Simulation summary

Within r2SCAN, EuGeLi2S3Se (space group Cm, #8) is found to have an average Bader volume of Li of 3.8 Å^3, an average Bader volume of Eu of 21.0 Å^3, an average Bader volume of Ge of 12.7 Å^3, an average Bader volume of Se of 35.0 Å^3 and an average Bader volume of S of 31.4 Å^3.

B4PuRe (space group Pbam, #55) was studied in r2SCAN, where its average Bader volume of Pu equals 16.5 Å^3, its average Bader volume of Re equals 14.1 Å^3 and its average Bader volume of B equals 8.0 Å^3.

Within r2SCAN, CsF5 (space group P63/mmc, #194) is found to have a F–F nearest-neighbor distance of 1.40 angstrom and a nearest-neighbour bond length d(Cs–F) of 2.86 angstrom.

Within r2SCAN shifted to the HSE06 gap, PbSeO4 (space group P21/c) is found to have a 589 nm index of refraction with vibration direction nearly normal to (001) of 1.98, a refractive index nb at 589 nm of 1.99 and a refractive index at 589 nm in a direction 6° from the a axis of 2.02. In experiments on it, the refractive index is 1.96 (at 589 nm, least principal value).

Fe17O18 (space group P-1, #2) was studied in r2SCAN+U, where its volume equals 10.3 Å^3/atom.

Within r2SCAN + SOC, C13H17NO4 (space group P-1, #2) is found to have a valence-band spin-splitting energy of 0.00 meV, an α (VB spin splitting) of 0.00 eV Å, an energy separation of the spin-split conduction bands of 0.00 meV and a spin-splitting parameter α of the conduction band of 0.00 eV Å.

cherepanovite (rhodium monoarsenide) was studied in r2SCAN, where its ε′(633 nm) equals 11 and its imaginary part of the dielectric function at 633 nm equals 22.

Within r2SCAN, GaMoZr2 (space group P4/mmm, #123) is found to have a reflectivity for light of wavelength 450 nm of 58 %, a reflectivity for light of wavelength 550 nm of 53 %, a reflectivity for light of wavelength 633 nm of 51 % and a reflectivity for light of wavelength 650 nm of 50 %.